formula & system & functional & remark & result \\
\hline
gas-phase reaction MoCl5 + cyclo[OSiH2OSiH2OSiH2] → Mo(OSiH2OSiH2OSiH2Cl)Cl4 & second reactant: a molecular model of a siloxane ring of three Si; surface modeled: silica & ωB97X-D3(BJ) & the new group bends back onto the metal, which a surface may not allow; the bond is only partly broken in the product & Hirshfeld charge on Mo in the product 0.70 e; Hirshfeld partial charge on Si at the reaction center of the product 0.44 e \\
a-InGaZnO (In:Ga:Zn = 1:3:2) & O atom (of a hydroxyl; neighbours Ga at 1.90 Å (which has 4 O), Ga at 1.96 Å (4 O); H at 0.991 Å; 0.99 Å from the defect) at interstitial H (charge -1; as a hydroxyl; nearest metals Ga at 2.4 Å, Ga at 2.5 Å, Ga at 2.5 Å, Ga at 2.7 Å and In at 3.3 Å) & LAK on r2SCAN geometries & such values missed their lab check; a learned potential made the glass; it may ionize in a larger cell; metals trap two of the electrons, and in HSE06 such forms are almost never as stable as charge +1 & ¹⁷O C_Q 6.36 MHz; quadrupolar asymmetry parameter ηQ 0.51 \\